[HSE06] ZnPdGaO4 in C2/m: theoretical band gap = 1.22 eV
[r²SCAN shifted to the HSE06 gap+SOC] RbLiPbBr4 in P21/m: onset of direct absorption at 1 per μm = 3.70 eV, theoretical onset above band gap = 0.05 eV, onset of direct absorption at 10 per μm = 3.75 eV, direct absorption at 589 nm = 0.00 per μm, efficiency of an ideal solar cell 0.5 μm thick by direct absorption = 0.5 %
[r²SCAN+rVV10] C30H24F8N4O8 in P-1: nearest neighbours (C–C) = 1.36 Å
[r²SCAN shifted to the HSE06 gap] 15R-ZnS in R3m: onset of direct absorption at 1 per μm = 3.43 eV, theoretical onset above band gap = 0.03 eV, onset of direct absorption at 10 per μm = 4.66 eV, direct absorption at 589 nm = 0.00 per μm, efficiency of an ideal solar cell 0.5 μm thick by direct absorption = 1.5 %